First-principles data

* SiO2(101) (α-cristobalite, 4.9 single silanols/nm²), band of the Si-O stretch of OH bonded to Si (mixed with the motion of the slab's own bonds; 2 modes per cell) at the reacting site before the step O-HfI3* + H2S → O-HfI2(SH)* + HI (earlier: HfI4 binds at O-H and loses I as HI), 1.6 nm² cell: r²SCAN+rVV10 (remark: such values missed their lab check in r2SCAN+rVV10) ω_harm (lowest mode of the band) 958 cm⁻¹, position of the band's highest-lying mode in the harmonic approximation 987 cm⁻¹, ω_harm for an E-field along the surface normal 959 cm⁻¹, band position (harmonic, electric vector parallel to the surface) 976 cm⁻¹
* CHCHCC on Al/Ru-terminated RuAl(110): optB88-vdW//rev-vdW-DF2 (remark: the same calculation in rev-vdW-DF2 missed its lab check) formation energy referenced to gas-phase CH4 and H2 4.64 eV
* CH2NH2* → CH2* + NH2* on aluminum-terminated D0₂₃-phase ZrAl3(110): rev-vdW-DF2 (remark: this method missed its lab check) activation energy (E_a) relative to the adsorbed reactant state 1.60 eV
* GaN (P63mc), Ga-site Cd at a full basal ⟨a⟩ screw dislocation, Burgers vector 1/3⟨11-20⟩, line along ⟨11-20⟩, core structure: shuffle set, in the middle of a six-membered ring, one defect per 12.7 Å of line: HSE06 on r²SCAN geometries (remark: not checked against measurements) most stable charge state at the dislocation core with the Fermi level at mid-gap -1 e, stable q (bulk site, E_F − E_V = E_g/2) -1 e, ε(0/-1) − E_VBM,bulk at the core 0.89 eV, bulk defect level (0/-1) above E_v 0.41 eV
* periclase (MgO), Li-on-Mg substitution, charge 0, spin 1/2, about C4v symmetry, nucleus: O with 5 Mg at 2.14 to 2.21 Å and 1 Li at 2.30 Å, with the most spin: HSE06 (remark: HSE06, which gave the structure, may spread the hole too far) ¹⁷O Fermi contact term -37.6 MHz, anisotropic ¹⁷O hyperfine coupling constant b (A∥ = a + 2b) -100 MHz, ¹⁷O quadrupole coupling constant -13.1 MHz, quadrupole asymmetry parameter 0.00, atomic spin population (Voronoi partitioning) 0.660 electrons, s-orbital spin population in the atom's PAW sphere 0.010 electrons
* bond-breaking step MoOCl3* → MoOCl2* + Cl* on chlorine-precovered molybdenum (110), 8.0 Cl nm⁻², 1.12 nm² cell: rev-vdW-DF2 (remark: this method missed its lab check on clean surfaces' barriers; the barrier may be too high, as the path starts above the reactants' lowest state) TS energy vs. gas-phase reactant -0.08 eV, difference in gas-referenced transition-state energy between the covered and clean surfaces (covered − clean) 5.08 eV
* reaction Ni(CH2CHCH2)(Cp)* → Ni(CH2CHCH2)* + (Cp)* on Al-terminated NiAl(100): r²SCAN+rVV10//rev-vdW-DF2 (remark: the same calculation in rev-vdW-DF2 missed its lab check) activation energy (E_a) relative to the adsorbed reactant state 0.18 eV, TS energy vs. gas-phase reactant -3.70 eV
* gaseous PdCl2(tmeda), name: dichloro(tetramethylethylenediamine)palladium: ωB97M-V//ωB97X-D3(BJ) weight of Pd-centered 4d orbitals in the relaxed anion's excess-electron orbital 55 %, weight of Cl-centered 3p orbitals in the relaxed anion's excess-electron orbital 25 %, weight of N-centered 2p orbitals in the relaxed anion's excess-electron orbital 12 %, r.m.s. radius of the attached electron's orbital in the geometry-optimised anion 2.0 Å
* β-Si3N4(0001) terminated with 6.0 NH2 and 6.0 NH groups per nm², reaction N-Ta(NtBu)(NEt2)2* + NH3 + NH3 → N-Ta(NtBu)(NH2)(NEt2)* + HNEt2 + NH3 (co-reactant's ligand exchange; following N-H* + Ta(NtBu)(NEt2)3 → N-Ta(NtBu)(NEt2)2* + HNEt2; the grafted Ta is bonded to one NH of the surface), 1.50 nm² cell: r²SCAN+rVV10 position of the slab's highest filled level on the vacuum scale prior to the reaction step -4.28 eV, lowest unoccupied eigenvalue of the slab prior to the step (E_vac = 0) -0.68 eV, change in outward dipole moment per cell from the initial surface to the transition state -0.33 e Å
* bare tetragonal SrTiO3(001), TiO2-ended, ordered monolayer of the sulfonic acid C18H38O3S (R-SO3H → RSO3* + H*, R = octadecyl, H* on a surface anion), 4.95 molecules per nm², 3 per cell: BEEF-vdW on rev-vdW-DF2 geometries (remark: this kind of calculation missed its lab check; such changes were mostly too negative) work function change upon coating (vacuum level shift, no band bending) -0.31 eV
* ZnF2 (110), reaction Zn* + THF(g) → Zn(THF)* at a top Zn atom (originally bonded to 5 F), 1.65 nm² cell: RPBE//r²SCAN+rVV10 (remark: not checked against measurements) reaction energy of the ligand uptake step -0.40 eV
* amorphous In-Ga-Zn oxide (In:Ga:Zn = 2:1:1), O atom (neighbours Ga at 1.89 Å (which has 4 O), In at 2.14 Å (5 O), In at 2.15 Å (5 O); 2.33 Å from the defect) at an O vacancy with one H 3.7 Å away (charge -1; as H on metal; the missing O was bonded to 1 In, 1 Ga and 1 Zn; the metals nearest to the vacant site are In at 2.2 Å, In at 2.6 Å, Ga at 3.3 Å, Zn at 3.6 Å and Ga at 3.8 Å): LAK ΔSCF on r²SCAN geometries (remark: not checked against measurements; a learned potential made the glass; it may ionize in a larger cell; metals trap two of the electrons, and in HSE06 such forms are almost never as stable as charge +1; includes a lasting rearrangement of the glass; without the cell's charged background, about 0.2 eV higher per unit of positive charge) O 1s chemical shift in binding energy, referenced to the average of all O sites in the defect-free film 0.25 eV
* the aqueous cleavage of the Al-N bond of AlF2(H2O)-NHAl(OH)2(H2O) (a cluster model of AlN) by water, 3 further explicit waters, in pure water, hydrolysis: PBE0-D3(BJ)/SMD//B3LYP-D4 (remark: this method missed its lab check; includes the metal's uptake of water; the metal may hold too few waters; forms with a further bridge, which can be much lower, were left out) Gibbs energy change ΔG for forming the prereaction complex from the separated reactants at 25 °C -13.7 kJ mol⁻¹, transition-state Gibbs energy with respect to the separated reactants (Al–N scission, 25 °C) 35.2 kJ mol⁻¹, G(product complex) − G(separated reactants) at 25 °C -44.5 kJ mol⁻¹
* 4H-SiC, Al–Al complex (Al_Si–Al_Si), in its lowest form at each charge: DD-r²SCAN (remark: the pair may not be bound; not checked against measurements) P_min (q = -2, E_F at VBM), lowest principal value of the elastic dipole tensor P_ij (P > 0 for expansion) 9.0 eV, intermediate principal component of the defect elastic dipole in charge state -2, Fermi energy at the valence-band maximum, positive for a defect that expands the host 9.2 eV, largest elastic dipole eigenvalue at charge -2, Fermi energy at the valence-band maximum (positive if the lattice expands) 16.0 eV
* ZrN (Fm-3m), under a constant hydrostatic tension of 2 GPa, in tension along [100], other stresses relaxed, stress and strain counted from the hydrostatic state: r2SCAN (remark: past the first instability in r2SCAN) transverse strain perpendicular to the loading direction and to [010] at 10% tensile strain -1.4 %, transverse strain perpendicular to the loading direction and to [010] at 12.5% tensile strain -1.8 %, transverse strain perpendicular to the loading direction and to [010] at 15% tensile strain -2.1 %
* gaseous Ir(HCOO)Cl2: ωB97M-V//ωB97X-D3(BJ) multiplicity of the electronic ground state 3